* YRh₂Zn₃ [No. 191]: SOGGA density of states within about 0.2 eV of the Fermi level 0.596 states/eV per atom
* Ti2Ir2Rh3Pt [Fmmm]: GGA-PBEsol calculated band gap 0.00 eV
* Mg₅AsP₇ [No. 8]: HSE06 calculated band gap 1.03 eV
* LaCuS₂ [No. 113]: HSE06 formation energy -1.58 eV/atom
* Mg₂ZrIn [No. 123]: r2SCAN+SOC volume 21.4 Å³/atom
* chalcopyrite AgInTe₂: MACE-MPA-0 (machine-learned potential) lowest optical phonon at the zone centre (negative if imaginary) 28.65 cm⁻¹
* TiIrRhIn [No. 119]: GGA-PBEsol lowest optical phonon at the zone centre (negative if imaginary) 139.0 cm⁻¹, resistivity from phonons at 300 K (in the basal plane) 46.89 μΩ cm, resistivity from phonons at 300 K (along c) 5.243 μΩ cm, electron-phonon coupling constant λ 0.208, electrons' mean free path at 300 K 14.49 nm
* TaNb₃Se₂ [No. 99], -3% biaxial strain in the (001) plane: r2SCAN+D3(BJ) volume 18.1 Å³/atom
* InGa₆As₇ [No. 160]: PET-OMAD-S (machine-learned potential) bulk modulus 61 GPa
* WAlO₄ [No. 12]: LDA calculated band gap 1.04 eV
* LaCo₃Al₂ [No. 191]: r²SCAN net magnetic moment 0.56 μB/atom
* Ti₄C [No. 141]: HSE03+SOC calculated band gap 0.00 eV
* BaCuP [No. 194]: GGA-PBEsol bulk modulus 67 GPa
* MgScCu₂ [No. 194]: PET-OMAD-S (machine-learned potential) elastic constant C44 32.52 GPa, Poisson's ratio (Hill average) 0.306, longitudinal speed of sound in a polycrystal 5.169 km/s, transverse speed of sound in a polycrystal 2.733 km/s, elastic Debye temperature 359.6 K
* Ti2ZrVGe2 [P-4m2]: GGA-PBEsol density 6.493 g/cm³, mean distance to the nearest neighbour 2.600 Å, mean distance from V to its 8 nearest neighbours 2.667 Å, mean distance from Zr to its 8 nearest neighbours 2.667 Å
* CaAu₂ [No. 74], on the lattice of CaZn2: r²SCAN mean distance to the nearest neighbour 2.750 Å, mean distance from the Au site to its 4 nearest neighbours 2.664 Å
* Cd₂SeTe [No. 59]: r²SCAN volume 25.9 Å³/atom
* TiV2MoSe6 [R3]: r²SCAN (remark: doubtful) net magnetic moment 0.21 μB/atom
* Hg₂Zn₃Se₄Te [No. 160]: Hartree-Fock calculated band gap 6.23 eV
* Mg₄Mn₄Si₃Ge [No. 107], +1.5% uniaxial strain along [110]: PBEsol+SOC (remark: not the ground state; doubtful: the result may owe much to the strain of another method's geometry) density of states within about 0.4 eV of the Fermi level 0.609 states/eV per atom, largest spin moment on one atom 2.198 μB
* SnCl₃ [No. 12]: rVV10 volume 33.4 Å³/atom
* alpha-Ga₂O₃ [No. 167], +4.5% uniaxial strain along [1-100]: PET-OMat-S (machine-learned potential) energy relative to the unstrained cell 14.48 meV/atom, uniaxial stress, positive in tension 9.783 GPa
* La₃N₂ [No. 166]: r2SCAN+D3(BJ) volume 22.7 Å³/atom
* YLuPBiO₈ [No. 119]: LDA (remark: doubtful: it includes the strain energy of another functional's geometry) formation energy -2.73 eV/atom
* Mg₂Ga [No. 129]: vdW-DF3-opt2 calculated band gap 0.00 eV
* La₂YFe₃Si₆ [No. 12]: HSE06 formation energy -0.29 eV/atom
* BaTe [No. 194]: PET-OMAD-S (machine-learned potential) bulk modulus 28 GPa; vs observed: BaTe (Fm-3m): bulk modulus = 34.1 GPa (298 K, isothermal)
* CuH4WNS4 [I-4]: rVV10 lowest optical phonon at the zone centre (negative if imaginary) -191.6 cm⁻¹
* CdSiN2 [I-42d]: r2SCAN50 calculated smallest direct gap 6.567 eV
* Ta₄WN₅ [No. 187]: GGA-PBEsol formation energy -1.11 eV/atom
* InGaP₂ [No. 8]: HSE06 calculated band gap 1.77 eV; vs observed: InGaP2 (phase not stated): band gap = 1.83 eV (p-type)
* CaIn₂SnO₆ [No. 146]: r2SCAN+SOC calculated smallest direct gap 2.507 eV